Simulation summary

wurtzite aluminum nitride, Ca-B pair (Ca(Al)–B(Al)), charge +1, spin 1, about C1 symmetry, nucleus: Al with 4 N at 1.84 to 1.92 Å, 1.88 Å from the atom with the most spin by r²SCAN on HSE06 geometries => e²qQ/h of ²⁷Al -8.05 MHz, net unpaired spin inside the atomic Voronoi polyhedron -0.004 electrons